Computed values

ωB97X-D3(BJ) predicts that the WO(NH2)2Cl2 + NH3 → WO(NH2)3Cl + HCl protolysis transition state in the gas phase (singlet reaction channel) has a r_W–Cl (breaking bond) of 3.71 Å, a W-Cl Mayer bond order (breaking bond) of 0.11, a r_H–N (breaking bond) of 1.46 Å, a H-N Mayer bond order (breaking bond) of 0.27, a distance between the W and N atoms of the bond being made of 2.07 Å and a Mayer bond order of the forming W-N bond of 0.83.